## AlHfPtPd (space group F-43m)
GGA-PBEsol results
density of states within about 0.2 eV of the Fermi energy: 0.542 states/eV per atom
mean magnitude of the group velocity on the Fermi surface: 5.027 10⁵ m/s
free-carrier plasma energy averaged over all directions: 4.888 eV
bulk resistivity × MFP, directional mean: 11.28 10⁻¹⁶ Ω m²

## Ga2IrSc (space group Cmcm, orthorhombic), at a pressure of 6 GPa
HSE results
density of states within about 0.2 eV of the Fermi energy: 0.453 states/eV per atom

## Ga2InPSb2 (space group P3m1, trigonal)
GGA-PBEsol results
density of states within about 0.2 eV of the Fermi energy: 0.091 states/eV per atom

## Al3NiW2 (space group R-3m, rhombohedral), in the unit cell of Ta2NiAl3
MS-B86bl results
density of states within about 0.2 eV of the Fermi energy: 0.436 states/eV per atom

## Zr5Ti (space group C2/m, monoclinic)
GGA-PBEsol results
density of states within about 0.2 eV of the Fermi energy: 1.651 states/eV per atom
shear modulus (VRH average): 20.85 GPa
E_VRH: 58.33 GPa
Voigt-Reuss-Hill Poisson ratio ν_VRH: 0.399
longitudinal wave speed cL in a polycrystal: 4.326 km s⁻¹
transverse acoustic velocity vT in polycrystalline form: 1.774 km s⁻¹

## 211 MAX phase AlNb2C
r²SCAN results
density of states within about 0.2 eV of the Fermi energy: 0.377 states/eV per atom

## GaPt2V (space group Fm-3m, cubic), in the unit cell of VNi2Ga
GGA-PBEsol results
density of states within about 0.2 eV of the Fermi energy: 1.094 states/eV per atom
mean magnitude of the group velocity on the Fermi surface: 2.960 10⁵ m/s
spin polarization near EF: 19.70 %
maximum site-projected spin moment: 0.837 Bohr magnetons

## Ga2CuTa (space group P4/mmm, tetragonal)
r²SCAN results
density of states within about 0.2 eV of the Fermi energy: 0.199 states/eV per atom
mean magnitude of the group velocity on the Fermi surface: 8.322 10⁵ m/s
free-carrier plasma energy averaged over all directions: 5.410 eV
basal-plane Drude plasma energy ħω_p: 5.290 eV
Drude plasma energy ħω_p along the c axis: 5.641 eV
bulk resistivity × MFP, directional mean: 15.98 10⁻¹⁶ Ω m²